Computed values

Q: What does DFT-r2SCAN give for the (10-13) surface of Hf2Ti3N4 (P-3m1)?
A: The electron work function is 2.9 eV.